First-principles data

At the r2SCAN meta-GGA level, Ba3Ge4 in Cmmm (ε_biax = -1.5% in the (001) plane) shows a longest center-to-vertex distance in the Ba coordination polyhedron of 3.945 Å.
At the HSE06 hybrid DFT level, BaPdS2 in Cmcm (ε_biax = -1% in the (001) plane) shows a longest center-to-vertex distance in the Ba coordination polyhedron of 3.433 Å and a relative change in the (001) interplanar spacing of 0.607 %.
According to r2SCAN meta-GGA, Ba3Ga4Ge2 in C2/m (ε_biax = -0.75% in the (001) plane) (remark: doubtful) has a longest center-to-vertex distance in the Ba coordination polyhedron of 3.617 Å.
At the HSE06 hybrid DFT level, BaAg2SiO3Se in Cmm2 shows a longest center-to-vertex distance in the Ba coordination polyhedron of 2.835 Å.
At the r2SCAN meta-GGA level, BaTi2O5 in Pnma (+0.8% axial strain in the [010] direction) shows a longest center-to-vertex distance in the Ba coordination polyhedron of 3.087 Å and a ⟨ε_⊥⟩ of -0.330 %.
According to r2SCAN meta-GGA, BaCuO2 in Cmmm (+0.8% uniaxial strain along [010]) has a longest center-to-vertex distance in the Ba coordination polyhedron of 2.885 Å and a ⟨ε_⊥⟩ of -0.190 %.
At the HSE06 hybrid DFT level, Ba2UP2O10 in C2/m (ε_biax = +1.5% in the (100) plane) shows a longest center-to-vertex distance in the Ba coordination polyhedron of 3.348 Å and a relative change in the (100) interplanar spacing of -1.059 %.
At the HSE06 hybrid DFT level, Ba2HgAs2 in Cmc21 shows a longest center-to-vertex distance in the Ba coordination polyhedron of 3.485 Å.